First-principles data

Q: What does r²SCAN with spin–orbit coupling give for SrSnS$_{2}$ (space group Cm, monoclinic) (remark: The undoped crystal's own electrons and holes change the coefficient by 10 μV/K or more up to 10¹⁸ per cm³ at 900 K, and the second set's often at heavier doping and lower temperature too. Those values hang on the gap, and on giving electrons and holes the same relaxation time. r2SCAN usually makes a gap too narrow. HSE06 gives these bands a gap of 0.82 eV)?
A: The intrinsic carrier concentration at 300 K is 2.9e+13 cm⁻³, the intrinsic carrier concentration at 600 K is 3.9e+16 cm⁻³ and the intrinsic carrier concentration at 900 K is 6.1e+17 cm⁻³.

Q: What does HSE06 with spin–orbit coupling give for Sr$_{4}$N$_{2}$S (space group Cmcm, orthorhombic)?
A: The intrinsic carrier concentration at 900 K is 2.3e+16 cm⁻³.

Task: estimate the HSE06 with spin–orbit coupling result for InGaO$_{2}$ (space group R-3m, rhombohedral).
Answer: intrinsic carrier concentration at 300 K 4.3e+18 cm⁻³, intrinsic carrier concentration at 600 K 1.6e+19 cm⁻³ and intrinsic carrier concentration at 900 K 3.4e+19 cm⁻³

Task: estimate the r²SCAN with spin–orbit coupling result for BaAu$_{2}$SiSe$_{3}$S (space group P1, triclinic) (remark: The undoped crystal's own electrons and holes change the coefficient by 10 μV/K or more up to 10¹⁸ per cm³ at 900 K, and the second set's often at heavier doping and lower temperature too. Those values hang on the gap, and on giving electrons and holes the same relaxation time. r2SCAN usually makes a gap too narrow. HSE06 gives these bands a gap of 1.41 eV).
Answer: intrinsic carrier concentration at 600 K 1.5e+15 cm⁻³ and intrinsic carrier concentration at 900 K 6.8e+16 cm⁻³

Q: What does HSE06 with spin–orbit coupling give for Y$_{2}$AgP$_{2}$O (space group C2/m, monoclinic)?
A: The intrinsic carrier concentration at 300 K is 1.8e+16 cm⁻³, the intrinsic carrier concentration at 600 K is 1.8e+18 cm⁻³ and the intrinsic carrier concentration at 900 K is 1.1e+19 cm⁻³.

Task: estimate the r²SCAN with spin–orbit coupling result for CdAl$_{4}$Sb$_{4}$S (space group R3m, rhombohedral) (remark: The undoped crystal's own electrons and holes change the coefficient by 10 μV/K or more up to 10¹⁸ per cm³ at 900 K, and the second set's often at heavier doping and lower temperature too. Those values hang on the gap, and on giving electrons and holes the same relaxation time. r2SCAN usually makes a gap too narrow. HSE06 gives these bands a gap of 1.14 eV).
Answer: intrinsic carrier concentration at 600 K 4.2e+15 cm⁻³ and intrinsic carrier concentration at 900 K 1.3e+17 cm⁻³

Task: estimate the HSE06 with spin–orbit coupling result for LuBiO$_{2}$ (space group R-3m, rhombohedral).
Answer: intrinsic carrier concentration at 300 K 5.3e+21 cm⁻³, intrinsic carrier concentration at 600 K 5.3e+21 cm⁻³ and intrinsic carrier concentration at 900 K 5.3e+21 cm⁻³

Task: estimate the r²SCAN with spin–orbit coupling result for AgInSeS (space group Cc, monoclinic) (remark: The undoped crystal's own electrons and holes change the coefficient by 10 μV/K or more up to 10¹⁹ per cm³ at 900 K, and the second set's often at heavier doping and lower temperature too. Those values, of which some even have their sign reversed, hang on the gap, and on giving electrons and holes the same relaxation time. r2SCAN usually makes a gap too narrow. HSE06 gives these bands a gap of 1.22 eV).
Answer: intrinsic carrier concentration at 600 K 3e+16 cm⁻³ and intrinsic carrier concentration at 900 K 5.6e+17 cm⁻³

Task: estimate the r²SCAN with spin–orbit coupling result for Zn$_{2}$SnSiAs$_{4}$ (space group I-42m, tetragonal) (remark: The undoped crystal's own electrons and holes change the coefficient by 10 μV/K or more up to 10¹⁹ per cm³ at 600 K and up to 10¹⁹ at 900 K, and the second set's often at heavier doping and lower temperature too. Those values, of which some even have their sign reversed, hang on the gap, and on giving electrons and holes the same relaxation time. r2SCAN usually makes a gap too narrow. HSE06 gives these bands a gap of 0.69 eV).
Answer: intrinsic carrier concentration at 300 K 1.3e+16 cm⁻³, intrinsic carrier concentration at 600 K 9.3e+17 cm⁻³ and intrinsic carrier concentration at 900 K 5.6e+18 cm⁻³

Task: estimate the HSE06 with spin–orbit coupling result for AlGeTe (space group R-3m, rhombohedral).
Answer: intrinsic carrier concentration at 600 K 1.3e+14 cm⁻³ and intrinsic carrier concentration at 900 K 1.8e+16 cm⁻³

Q: What does HSE06 with spin–orbit coupling give for Ca$_{4}$GeSi (space group R-3m, rhombohedral)?
A: The intrinsic carrier concentration at 600 K is 3.2e+16 cm⁻³ and the intrinsic carrier concentration at 900 K is 1.4e+18 cm⁻³.

Q: What does HSE06 hybrid DFT give for NdPt$_{3}$B (space group P4mm, tetragonal)?
A: The intrinsic carrier concentration at 300 K is 2e+21 cm⁻³, the intrinsic carrier concentration at 600 K is 2.1e+21 cm⁻³ and the intrinsic carrier concentration at 900 K is 2.1e+21 cm⁻³.

Task: estimate the r²SCAN with spin–orbit coupling result for Ca$_{4}$BiAsO (space group I4mm, tetragonal).
Answer: intrinsic carrier concentration at 600 K 8.4e+14 cm⁻³ and intrinsic carrier concentration at 900 K 5.4e+16 cm⁻³

Task: estimate the HSE06 with spin–orbit coupling result for tetragonal LaBiOS$_{2}$.
Answer: intrinsic carrier concentration at 600 K 1.3e+17 cm⁻³ and intrinsic carrier concentration at 900 K 1.8e+18 cm⁻³

Task: estimate the r²SCAN with spin–orbit coupling result for silver thioarsenate (space group P-43n, cubic) (remark: The undoped crystal's own electrons and holes change the coefficient by 10 μV/K or more up to 10¹⁸ per cm³ at 600 K and up to 10¹⁹ at 900 K, and the second set's often at heavier doping and lower temperature too. Those values, of which some even have their sign reversed, hang on the gap, and on giving electrons and holes the same relaxation time. r2SCAN usually makes a gap too narrow. HSE06 gives these bands a gap of 1.38 eV).
Answer: intrinsic carrier concentration at 600 K 8.6e+16 cm⁻³ and intrinsic carrier concentration at 900 K 1.6e+18 cm⁻³

Q: What does r²SCAN with spin–orbit coupling give for Ba$_{2}$Mg$_{2}$As$_{3}$ (space group C2/m, monoclinic) (remark: The undoped crystal's own electrons and holes change the coefficient by 10 μV/K or more up to 10¹⁸ per cm³ at 600 K and up to 10¹⁹ at 900 K, and the second set's often at heavier doping and lower temperature too. Those values hang on the gap, and on giving electrons and holes the same relaxation time. r2SCAN usually makes a gap too narrow. HSE06 gives these bands a gap of 0.89 eV)?
A: The intrinsic carrier concentration at 300 K is 4.3e+14 cm⁻³, the intrinsic carrier concentration at 600 K is 3.8e+17 cm⁻³ and the intrinsic carrier concentration at 900 K is 4.6e+18 cm⁻³.

Task: estimate the r²SCAN with spin–orbit coupling result for Sr$_{2}$ZnAsP (space group Cmc2$_{1}$, orthorhombic).
Answer: intrinsic carrier concentration at 600 K 4.5e+14 cm⁻³ and intrinsic carrier concentration at 900 K 4.3e+16 cm⁻³

Q: What does r²SCAN with spin–orbit coupling give for rock-salt yttrium mononitride (space group Fm-3m, cubic) (remark: The undoped crystal's own electrons and holes change the coefficient by 10 μV/K or more up to 10¹⁸ per cm³ at 600 K and up to 10¹⁹ at 900 K, and the second set's often at heavier doping and lower temperature too. Those values, of which some even have their sign reversed, hang on the gap, and on giving electrons and holes the same relaxation time. r2SCAN usually makes a gap too narrow. HSE06 gives these bands a gap of 1.07 eV)?
A: The intrinsic carrier concentration at 300 K is 3.3e+14 cm⁻³, the intrinsic carrier concentration at 600 K is 2.4e+17 cm⁻³ and the intrinsic carrier concentration at 900 K is 3e+18 cm⁻³.

Task: estimate the r²SCAN with spin–orbit coupling result for Y2CuInS4 (space group Cmcm) (remark: The undoped crystal's own electrons and holes change the coefficient by 10 μV/K or more up to 10¹⁸ per cm³ at 900 K, and the second set's often at heavier doping and lower temperature too. Those values hang on the gap, and on giving electrons and holes the same relaxation time. r2SCAN usually makes a gap too narrow. HSE06 gives these bands a gap of 1.35 eV).
Answer: intrinsic carrier concentration at 600 K 1.9e+16 cm⁻³ and intrinsic carrier concentration at 900 K 6.1e+17 cm⁻³

Q: What does HSE06 with spin–orbit coupling give for Sc2Rh5SiB2 (space group P4/mbm)?
A: The intrinsic carrier concentration at 300 K is 5.4e+21 cm⁻³, the intrinsic carrier concentration at 600 K is 5.4e+21 cm⁻³ and the intrinsic carrier concentration at 900 K is 5.4e+21 cm⁻³.

Task: estimate the HSE06 with spin–orbit coupling result for full-Heusler YPd$_{2}$Bi.
Answer: intrinsic carrier concentration at 300 K 4.6e+20 cm⁻³, intrinsic carrier concentration at 600 K 5.2e+20 cm⁻³ and intrinsic carrier concentration at 900 K 6.2e+20 cm⁻³

Q: What does r²SCAN with spin–orbit coupling give for ZnIn$_{2}$TeS$_{3}$ (space group P1, triclinic)?
A: The intrinsic carrier concentration at 900 K is 2.8e+15 cm⁻³.

Task: estimate the r²SCAN with spin–orbit coupling result for SrLa$_{2}$Ta$_{2}$N$_{6}$ (space group I4/mmm, tetragonal) (remark: The undoped crystal's own electrons and holes change the coefficient by 10 μV/K or more up to 10¹⁹ per cm³ at 600 K and up to 10²⁰ at 900 K, and the second set's often at heavier doping and lower temperature too. Those values, of which some even have their sign reversed, hang on the gap, and on giving electrons and holes the same relaxation time. r2SCAN usually makes a gap too narrow. HSE06 gives these bands a gap of 0.85 eV).
Answer: intrinsic carrier concentration at 300 K 3.4e+16 cm⁻³, intrinsic carrier concentration at 600 K 3.4e+18 cm⁻³ and intrinsic carrier concentration at 900 K 2e+19 cm⁻³

Q: What does HSE06 with spin–orbit coupling give for CuGaS2 (space group Pmn21)?
A: The intrinsic carrier concentration at 600 K is 2e+16 cm⁻³ and the intrinsic carrier concentration at 900 K is 4e+17 cm⁻³.

Task: estimate the HSE06 with spin–orbit coupling result for half-Heusler zirconium nickel tin.
Answer: intrinsic carrier concentration at 300 K 7.4e+14 cm⁻³, intrinsic carrier concentration at 600 K 5.8e+17 cm⁻³ and intrinsic carrier concentration at 900 K 6.9e+18 cm⁻³

Q: What does HSE06 with spin–orbit coupling give for YInSeS (space group P-6m2, hexagonal)?
A: The intrinsic carrier concentration at 600 K is 3.9e+14 cm⁻³ and the intrinsic carrier concentration at 900 K is 4e+16 cm⁻³.

Q: What does HSE06 with spin–orbit coupling give for CaYCuTe$_{2}$Se (space group Cmcm, orthorhombic)?
A: The intrinsic carrier concentration at 600 K is 1.5e+15 cm⁻³ and the intrinsic carrier concentration at 900 K is 8.2e+16 cm⁻³.

Task: estimate the r²SCAN with spin–orbit coupling result for CdZn$_{3}$Te$_{4}$ (space group P-43m, cubic).
Answer: intrinsic carrier concentration at 900 K 4.6e+15 cm⁻³

Q: What does r²SCAN with spin–orbit coupling give for SrCuScS$_{3}$ (space group Cmcm, orthorhombic) (remark: The undoped crystal's own electrons and holes change the coefficient by 10 μV/K or more up to 10¹⁸ per cm³ at 900 K, and the second set's often at heavier doping and lower temperature too. Those values hang on the gap, and on giving electrons and holes the same relaxation time. r2SCAN usually makes a gap too narrow. HSE06 gives these bands a gap of 1.88 eV)?
A: The intrinsic carrier concentration at 600 K is 1.1e+15 cm⁻³ and the intrinsic carrier concentration at 900 K is 9.9e+16 cm⁻³.

Q: What does r²SCAN with spin–orbit coupling give for Ag3PO4 (space group I-42m) (remark: The undoped crystal's own electrons and holes change the coefficient by 10 μV/K or more up to 10¹⁹ per cm³ at 600 K and up to 10²⁰ at 900 K, and the second set's often at heavier doping and lower temperature too. Those values, of which some even have their sign reversed, hang on the gap, and on giving electrons and holes the same relaxation time. r2SCAN usually makes a gap too narrow. HSE06 gives these bands a gap of 1.64 eV)?
A: The intrinsic carrier concentration at 300 K is 9.4e+15 cm⁻³, the intrinsic carrier concentration at 600 K is 1.7e+18 cm⁻³ and the intrinsic carrier concentration at 900 K is 1.3e+19 cm⁻³.

Q: What does r²SCAN with spin–orbit coupling give for barium trisulfide (space group P2$_{1}$2$_{1}$2, orthorhombic) (remark: The undoped crystal's own electrons and holes change the coefficient by 10 μV/K or more up to 10¹⁸ per cm³ at 900 K, and the second set's often at heavier doping and lower temperature too. Those values hang on the gap, and on giving electrons and holes the same relaxation time. r2SCAN usually makes a gap too narrow. HSE06 gives these bands a gap of 1.98 eV)?
A: The intrinsic carrier concentration at 900 K is 9.1e+16 cm⁻³.

Q: What does r²SCAN with spin–orbit coupling give for SnSiP$_{3}$ (space group Pnma, orthorhombic) (remark: The undoped crystal's own electrons and holes change the coefficient by 10 μV/K or more up to 10²¹ per cm³ at 300 K, up to 10²¹ at 600 K and up to 10²¹ at 900 K, and the second set's often at heavier doping and lower temperature too. Those values, of which some even have their sign reversed, hang on the overlap, and on giving electrons and holes the same relaxation time. r2SCAN can close a real gap. HSE06 gives these bands no gap)?
A: The intrinsic carrier concentration at 300 K is 1.9e+21 cm⁻³, the intrinsic carrier concentration at 600 K is 1.9e+21 cm⁻³ and the intrinsic carrier concentration at 900 K is 1.9e+21 cm⁻³.